DFT results

When K5SnAs3 (space group P21/c) is calculated with r2SCAN+rVV10, the 3p orbital population per K atom (occupied states) is 6.0, the DOS-weighted average of E − E_VBM over occupied K 3p states is -14.48 eV, the 5s orbital population per Sn atom (occupied states) is 1.3, the DOS-weighted average of E − E_VBM over occupied Sn 5s states is -7.29 eV, the 5p orbital population per Sn atom (occupied states) is 2.4 and the 4s orbital population per As atom (occupied states) is 1.7. When LiMn2Fe2(PO4)4 (space group Pm) is calculated with r2SCAN+U, the 2p orbital population per O atom (occupied states) is 5.1 and the DOS-weighted average of E − E_VBM over occupied O 2p states is -4.56 eV. When LaPd6Te2 (space group I4mm) is calculated with DFT-r2SCAN, the 5s orbital population per Te atom (occupied states) is 1.8, the centroid of the occupied Te 5s PDOS (EF = 0) is -12.08 eV, the 5p orbital population per Te atom (occupied states) is 4.1 and the centroid of the occupied Te 5p PDOS (EF = 0) is -3.97 eV. When Cs2U3S8 (space group C2/m) is calculated with r2SCAN+rVV10, the 5p orbital population per Cs atom (occupied states) is 6.0, the DOS-weighted average of E − E_VBM over occupied Cs 5p states is -8.33 eV, the 6d orbital population per U atom (occupied states) is 2.5, the 5f orbital population per U atom (occupied states) is 2.8, the DOS-weighted average of E − E_VBM over occupied U 5f states is -1.38 eV and the 3p orbital population per S atom (occupied states) is 4.5. When Sr6In5Ga (space group Cmmm) is calculated with DFT-r2SCAN, the 4p orbital population per Ga atom (occupied states) is 2.7 and the centroid of the occupied Ga 4p PDOS (EF = 0) is -1.12 eV. We ran r2SCAN+rVV10 on Sr3GaBi (space group C2/m) and found that its 4s orbital population per Ga atom (occupied states) is 1.5, its centroid of the occupied Ga 4s PDOS (EF = 0) is -5.72 eV, its 4p orbital population per Ga atom (occupied states) is 2.9, its centroid of the occupied Ga 4p PDOS (EF = 0) is -1.32 eV, its 6s orbital population per Bi atom (occupied states) is 1.8 and its centroid of the occupied Bi 6s PDOS (EF = 0) is -10.31 eV. When LaRh3Sb (space group Imma) is calculated with DFT-r2SCAN, the 5d orbital population per La atom (occupied states) is 2.1, the centroid of the occupied La 5d PDOS (EF = 0) is -2.83 eV, the 4f orbital population per La atom (occupied states) is 0.3, the centroid of the occupied La 4f PDOS (EF = 0) is -1.87 eV, the 4d orbital population per Rh atom (occupied states) is 8.4 and the centroid of the occupied Rh 4d PDOS (EF = 0) is -2.41 eV. When Y2Pt3GaAl4 (space group P-4m2) is calculated with DFT-r2SCAN, the 4d orbital population per Y atom (occupied states) is 2.0, the centroid of the occupied Y 4d PDOS (EF = 0) is -2.44 eV, the 5d orbital population per Pt atom (occupied states) is 9.0, the centroid of the occupied Pt 5d PDOS (EF = 0) is -3.93 eV, the 4s orbital population per Ga atom (occupied states) is 1.0 and the centroid of the occupied Ga 4s PDOS (EF = 0) is -7.25 eV. We ran r2SCAN+U on CaMnAs2O7 (space group P21/c) and found that its 3d orbital population per Mn atom (occupied states) is 5.1, its DOS-weighted average of E − E_VBM over occupied Mn 3d states is -2.27 eV, its 4s orbital population per As atom (occupied states) is 0.5, its DOS-weighted average of E − E_VBM over occupied As 4s states is -9.90 eV, its 4p orbital population per As atom (occupied states) is 1.2 and its DOS-weighted average of E − E_VBM over occupied As 4p states is -6.03 eV. We ran r2SCAN+U on Ca2CuF6 (space group Cmce) and found that its 3d orbital population per Cu atom (occupied states) is 9.1, its DOS-weighted average of E − E_VBM over occupied Cu 3d states is -2.27 eV, its 2p orbital population per F atom (occupied states) is 5.8 and its DOS-weighted average of E − E_VBM over occupied F 2p states is -2.08 eV. When Tm3Ru2Ge3 (space group Cmcm) is calculated with DFT-r2SCAN, the 5d orbital population per Tm atom (occupied states) is 2.0, the centroid of the occupied Tm 5d PDOS (EF = 0) is -2.42 eV, the 4d orbital population per Ru atom (occupied states) is 7.5, the centroid of the occupied Ru 4d PDOS (EF = 0) is -2.24 eV, the 4s orbital population per Ge atom (occupied states) is 1.3 and the centroid of the occupied Ge 4s PDOS (EF = 0) is -9.05 eV. When CaY2Ni4Al2 (space group C2/m) is calculated with DFT-r2SCAN, the 4d orbital population per Y atom (occupied states) is 2.1, the centroid of the occupied Y 4d PDOS (EF = 0) is -2.11 eV, the 3d orbital population per Ni atom (occupied states) is 8.9, the centroid of the occupied Ni 3d PDOS (EF = 0) is -1.89 eV, the 3p orbital population per Al atom (occupied states) is 2.6 and the centroid of the occupied Al 3p PDOS (EF = 0) is -2.68 eV. When C8H12Br2O4 (space group P21/c) is calculated with r2SCAN+rVV10, the 4p orbital population per Br atom (occupied states) is 5.1 and the DOS-weighted average of E − E_VBM over occupied Br 4p states is -1.08 eV. We ran DFT-r2SCAN on Ag2NiCr2S6 (space group C2/m) and found that its 3p orbital population per S atom (occupied states) is 4.6 and its DOS-weighted average of E − E_VBM over occupied S 3p states is -3.28 eV. When tavorite LiFe(PO4)(OH) is calculated with r2SCAN+U, the 2p orbital population per O atom (occupied states) is 5.1 and the DOS-weighted average of E − E_VBM over occupied O 2p states is -2.91 eV. We ran DFT-r2SCAN on Rb3K2TlF6 (space group C2/m) and found that its 4p orbital population per Rb atom (occupied states) is 6.0, its DOS-weighted average of E − E_VBM over occupied Rb 4p states is -8.82 eV, its 3p orbital population per K atom (occupied states) is 6.0, its DOS-weighted average of E − E_VBM over occupied K 3p states is -11.31 eV, its 6s orbital population per Tl atom (occupied states) is 1.8 and its DOS-weighted average of E − E_VBM over occupied Tl 6s states is -2.59 eV. When Zr3RhIr2Ga3 (space group P-62m) is calculated with DFT-r2SCAN, the 4d orbital population per Zr atom (occupied states) is 2.9, the centroid of the occupied Zr 4d PDOS (EF = 0) is -2.75 eV, the 4d orbital population per Rh atom (occupied states) is 8.3, the centroid of the occupied Rh 4d PDOS (EF = 0) is -2.77 eV, the 5d orbital population per Ir atom (occupied states) is 8.0 and the centroid of the occupied Ir 5d PDOS (EF = 0) is -3.21 eV. We ran DFT-r2SCAN on Ag3GaAl (space group Cmcm) and found that its 4d orbital population per Ag atom (occupied states) is 9.8, its centroid of the occupied Ag 4d PDOS (EF = 0) is -5.49 eV, its 4s orbital population per Ga atom (occupied states) is 1.3, its centroid of the occupied Ga 4s PDOS (EF = 0) is -6.36 eV, its 4p orbital population per Ga atom (occupied states) is 2.4 and its centroid of the occupied Ga 4p PDOS (EF = 0) is -3.68 eV. We ran DFT-r2SCAN on Zr2Ni4GaAl (space group P-3m1) and found that its 4p orbital population per Ga atom (occupied states) is 2.6, its centroid of the occupied Ga 4p PDOS (EF = 0) is -3.08 eV, its 3p orbital population per Al atom (occupied states) is 2.5 and its centroid of the occupied Al 3p PDOS (EF = 0) is -2.94 eV. We ran r2SCAN+rVV10 on C6H14Bi2I8N2O4S2 (space group P21) and found that its 2p orbital population per N atom (occupied states) is 3.8, its DOS-weighted average of E − E_VBM over occupied N 2p states is -8.95 eV, its 1s orbital population per H atom (occupied states) is 0.5, its DOS-weighted average of E − E_VBM over occupied H 1s states is -7.35 eV, its 6s orbital population per Bi atom (occupied states) is 2.0 and its DOS-weighted average of E − E_VBM over occupied Bi 6s states is -10.10 eV. When AuGe2Te2 (space group C2/c) is calculated with r2SCAN+rVV10, the 5s orbital population per Te atom (occupied states) is 1.8, the centroid of the occupied Te 5s PDOS (EF = 0) is -11.55 eV, the 5p orbital population per Te atom (occupied states) is 4.1 and the centroid of the occupied Te 5p PDOS (EF = 0) is -3.14 eV. We ran r2SCAN+U+rVV10 on C5H18N2O21Se6V3 (space group P1) and found that its 2p orbital population per C atom (occupied states) is 2.9, its DOS-weighted average of E − E_VBM over occupied C 2p states is -5.97 eV, its 2p orbital population per O atom (occupied states) is 4.7, its DOS-weighted average of E − E_VBM over occupied O 2p states is -3.97 eV, its 4p orbital population per Se atom (occupied states) is 2.0 and its DOS-weighted average of E − E_VBM over occupied Se 4p states is -6.10 eV. We ran r2SCAN+rVV10 on Cs3BaPb2Br9 (space group P-3m1) and found that its 6p orbital population per Pb atom (occupied states) is 1.4, its 4p orbital population per Br atom (occupied states) is 5.6 and its DOS-weighted average of E − E_VBM over occupied Br 4p states is -1.77 eV. We ran DFT-r2SCAN on InRhSbO6 (space group P-31c) and found that its 5s orbital population per Sb atom (occupied states) is 0.7, its centroid of the occupied Sb 5s PDOS (EF = 0) is -8.56 eV, its 5p orbital population per Sb atom (occupied states) is 1.0, its centroid of the occupied Sb 5p PDOS (EF = 0) is -5.55 eV, its 2p orbital population per O atom (occupied states) is 4.9 and its centroid of the occupied O 2p PDOS (EF = 0) is -3.58 eV.